At the DFT-PBE level, B2Co4Ni3Tm3 (R3m) shows a formation energy of -0.47 eV/atom.
At the r2SCAN+U level, CoI6 (P-421c) shows a formation energy of -0.11 eV/atom.
At the DFT-HSE06 level, Ba6Dy3GaO12 (P2/c) shows a formation energy of -2.90 eV/atom.
According to DFT-PBE, ZrPt (Cmcm) has a formation energy of -1.10 eV/atom. As measured, it has a formation enthalpy of -190 kJ/mol.
At the DFT-r2SCAN level, BaKTe4 (I422) shows a formation energy of -1.04 eV/atom.
According to DFT-PBEsol, Li2NaP2Y (P-3m1) has a formation energy of -0.94 eV/atom.
According to r2SCAN+rVV10, Nb2S11Tl4 (C2) has a formation energy of -0.61 eV/atom.
At the r2SCAN+rVV10 level, BiI2Sb (C2/m) shows a formation energy of -0.31 eV/atom.